PET-MAD-S 1.6 (machine-learned potential) predicts that H4Mg2Pd (I4/mmm, tetragonal) has a K_0 of 72 GPa.
PET-OMAD-S (machine-learned potential) gives AlGaS3 (Pmm2, orthorhombic) a K_0 of 31 GPa.
rVV10 predicts that S2Ta (R3m, rhombohedral) (at 6 GPa) has a K_0 of 93 GPa.
SevenNet-l3i5 (machine-learned potential) predicts that Hf6ZrTiO2 (P4/mmm) has a K_0 of 120 GPa.
PBEsol gives Cl6Rb2Se (Fm-3m, cubic) a K_0 of 14 GPa.
PBEsol gives Al2CoFeIr2Mn2 (P-4m2, tetragonal) a K_0 of 229 GPa.
PBEsol predicts that Co2Nb5 (I4/mmm, tetragonal) has a K_0 of 196 GPa.
MACE-MPA-0 (machine-learned potential) gives Cs4O4Sn (C2/m, monoclinic) (remark: doubtful: it relaxed to a cell whose proportions differ from the given one's by over 8%) a K_0 of 16 GPa.